DFT results

orthorhombic Eu3Rh [No. 62] / r²SCAN / Eu 5d partial density of states at the Fermi level per eV per Eu atom: 0.52 / Eu 4f partial density of states at the Fermi level per eV per Eu atom: 0.42 / Rh 4d partial density of states at the Fermi level per eV per Rh atom: 0.29
monoclinic Th2C2S [No. 15] / HSE06 / calculated Eg (with SOC): 0.00 eV
Nowotny–Juza LiCdAs / r²SCAN / me* (DOS): 0.045 m_e / effective density of states for electrons at T = 300 K: 2.4e+17 cm^-3 / energy separation to the next conduction band: 3.13 eV / effective mass (holes): 0.39 m_e / hole DOS effective mass: 1.3 m_e / NV (300 K): 3.6e+19 cm^-3
monoclinic Y3Pt4In2 [No. 12] / r²SCAN / EFG Vzz (In): 19.3 ×10²¹ V/m² / ηQ(In): 0.08 / magnitude of the In quadrupole coupling constant: 360 MHz / highest nuclear quadrupole resonance frequency of indium: 59.9 MHz
AgFeOSe [P4/nmm] / r²SCAN / EFG Vzz (Ag): 8.66 ×10²¹ V/m² / ηQ(Ag): 0.07 / EFG Vzz (Fe): -1.37 ×10²¹ V/m² / ηQ(Fe): 0.03 / EFG Vzz (O): -3.54 ×10²¹ V/m² / ηQ(O): 0.03
KVS3 [P21/m] / r2SCAN+rVV10 / EFG Vzz (K): 0.92 ×10²¹ V/m² / ηQ(K): 0.76 / magnitude of the K quadrupole coupling constant: 1.34 MHz / highest nuclear quadrupole resonance frequency of potassium: 0.731 MHz / EFG Vzz (V): -1.37 ×10²¹ V/m² / ηQ(V): 0.98
Ca2PtZn7 [P-4m2] / r²SCAN / modulus of elasticity in shear: 20.1 GPa / Young's modulus (Y): 55.1 GPa / Poisson's ratio ν: 0.37 / ρ: 6.65 g/cc / bulk modulus: 69.5 GPa / elastic anisotropy (universal index): 1.2
Sr2Cu(OH)6 [P21/c] / r²SCAN / magnetization M: 0.00 μB per atom